1. CoFe3Mn2 (P4/mmm): DFT (PBEsol) (remark: doubtful) transverse speed of sound in a polycrystal 4.054 km/s, elastic Debye temperature 612.9 K
2. Cl6CsFrTi (F-43m): PET-MAD-S 1.6+D3(BJ) (machine-learned potential) transverse speed of sound in a polycrystal 1.558 km/s, elastic Debye temperature 167.9 K